bare Cu(111) substrate, ordered monolayer of the phosphonic acid C6H7O3P (R-PO(OH)2 → RPO3H* + ½ H2, R = phenyl), areal density 3.64 nm⁻², 1-molecule supercell / rev-vdW-DF2 / avg. no. of bonds to substrate 3 per molecule / average adsorbate–substrate bond length d(O–Cu) 2.15 Å
bare (100)-oriented TiN surface, ordered monolayer of the phosphonic acid C2H7O3P (R-PO(OH)2 → RPO3H* + ½ H2, R = ethyl), areal density 3.74 nm⁻², 1-molecule supercell / rev-vdW-DF2 / avg. no. of bonds to substrate 2 per molecule / average adsorbate–substrate bond length d(O–Ti) 2.08 Å
adsorbate-free monoclinic HfO2(-111) surface, ordered monolayer of the sulfonic acid C6H6O3S (R-SO3H → RSO3* + H*, R = phenyl, H* on a surface anion), areal density 4.58 nm⁻², 2-molecule supercell / rev-vdW-DF2 / avg. no. of bonds to substrate 1.5 per molecule / average adsorbate–substrate bond length d(O–Hf) 2.20 Å
bare W(110) substrate, ordered monolayer of the phosphonic acid C6H7O3P (R-PO(OH)2 → RPO3* + H2, R = phenyl), areal density 4.72 nm⁻², 2-molecule supercell / rev-vdW-DF2 / avg. no. of bonds to substrate 3 per molecule / average adsorbate–substrate bond length d(O–W) 2.05 Å
Al2O3(0001) (α phase, clean surface), ordered monolayer of the thiol C6H6S (R-SH → RS* + H*, R = phenyl, H* on a surface anion), areal density 5.11 nm⁻², 2-molecule supercell / rev-vdW-DF2 / avg. no. of bonds to substrate 1 per molecule / average adsorbate–substrate bond length d(S–Al) 2.23 Å
bare (111)-oriented Cu2O surface, ordered monolayer of the phosphonic acid C6H7O3P (R-PO(OH)2 → RPO3H* + H*, R = phenyl, H* on a surface anion), areal density 3.23 nm⁻², 1-molecule supercell / rev-vdW-DF2 (remark: a non-stoichiometric surface may be more stable; includes a rearrangement of the surface) / avg. no. of bonds to substrate 1 per molecule / adsorbate–surface O–Cu bond length 1.85 Å
bare monoclinic WO3(001), ordered monolayer of the amine C6H7N (R-NH2 → RNH2*, R = phenyl), 3.69 molecules per nm², 2 per cell / rev-vdW-DF2 / avg. no. of bonds to substrate 1 per molecule / average adsorbate–substrate bond length d(N–W) 2.42 Å
OH-terminated α-quartz SiO2(0001) with 9.7 geminal OH groups per nm², ordered monolayer of the aminosilane C10H17NSi (O-H* + R-SiMe2(NMe2) → O-SiMe2R* + HNMe2, R = phenyl), areal density 3.25 nm⁻², 2-molecule supercell / rev-vdW-DF2 (remark: includes a rearrangement of the surface) / avg. no. of bonds to substrate 1 per molecule / average adsorbate–substrate bond length d(Si–O) 1.69 Å
bare Au(111) substrate, ordered monolayer of the thiol C2H6S (R-SH → RS* + ½ H2, R = ethyl), areal density 4.58 nm⁻², 1-molecule supercell / rev-vdW-DF2 (remark: without the metal adatoms that real thiolates bind; without the herringbone reconstruction) / avg. no. of bonds to substrate 2 per molecule / average adsorbate–substrate bond length d(S–Au) 2.47 Å
β-Si3N4(0001) with surface densities of 6.0 nm⁻² for OH and 6.0 nm⁻² for NH, ordered monolayer of the silanetriol C6H8O3Si (O-H* + R-Si(OH)3 → O-Si(OH)2R* + H2O, R = phenyl), areal density 2 nm⁻², 1-molecule supercell / rev-vdW-DF2 (remark: the silanes aren't cross-linked) / avg. no. of bonds to substrate 1 per molecule / adsorbate–surface Si–O bond length 1.63 Å
bare Ru(0001) substrate, ordered monolayer of the thiol C2H6S (R-SH → RS* + ½ H2, R = ethyl), areal density 4.54 nm⁻², 2-molecule supercell / rev-vdW-DF2 / avg. no. of bonds to substrate 3 per molecule / average adsorbate–substrate bond length d(S–Ru) 2.32 Å
H/Si(111) (1 ML, on-top sites), ordered monolayer of the alkene C14H12 (Si-H* + R-CH=CH2 → Si-CH2CH2R*, R = biphenyl-4-yl), areal density 3.91 nm⁻², 2-molecule supercell / rev-vdW-DF2 / avg. no. of bonds to substrate 1 per molecule / average adsorbate–substrate bond length d(C–Si) 1.91 Å